DFT results

We ran PBE on gadolinium oxyselenide in P-3m1, #164 (-3.6% uniaxial deformation along [0001], cell otherwise fixed) and found that its net magnetic moment μ is 2.8 Bohr magnetons per atom.